1. CsHf4O7N [C2/c, #15], ion: Cs, by: vacancy, directions: 1: a search for hops corrected in HSE06 (with a learned potential, which alone relaxed some or all structures) Cs vacancy migration barrier along the lowest-energy path (HSE06) 0.16 eV